{"compound": "2H Cu3Al martensite", "method": "EAM (force field)", "V/N [Å^3/atom]": 11.7}
{"compound": "Au2AgPd", "space_group": "P-6m2", "system": "(11-20) surface plane, slab thickness = 5.8 Å", "method": "r²SCAN", "density of electronic states g(E) within roughly 0.2 eV on either side of the Fermi level [states/eV per atom]": 0.403}